With PBEsol, we obtain for ZrGaAl in Pnma, no. 62 a density of electronic states g(E) within roughly 0.4 eV on either side of the Fermi level of 0.297 states/eV per atom.

Calculations on the point defect Pd(Pt) (next to 6 Te) in mitrofanovite Pt3Te4 (16.7% Pd substitution) with HSE06+D3(BJ) yield a density of electronic states g(E) within roughly 0.4 eV on either side of the Fermi level of 0.264 states/eV per atom.

Calculations on the point defect V(Y)^{0} (site 3 of 3) in Y5HfN6 in C2/m, no. 12 (supercell of 36 atoms) with PBEsol yield a density of electronic states g(E) within roughly 0.4 eV on either side of the Fermi level of 0.081 states/eV per atom.

Calculations on the point defect Ag(Mg) (next to 3 Mg, 3 Sn and 8 Y) in Mg3Y4Sn in R-3m, no. 166 (1-in-12 replacement) with PBEsol yield a density of electronic states g(E) within roughly 0.4 eV on either side of the Fermi level of 0.826 states/eV per atom.